First-principles data

r2SCAN+rVV10 gives a surface Ti atom (bonded to 5 O, and to F of the adsorbate; 0.8 Å below the adsorbate-free surface's top heavy atom) beside intact adsorbed CHF3 on TiO2(101) (anatase, clean surface) (coverage 0.86 × 10¹⁴ cm⁻²) a shortest bond length Ti-O of 1.80 Å, a longest bond length Ti-O of 2.04 Å and a bond length Ti-F (to the adsorbate) of 2.37 Å.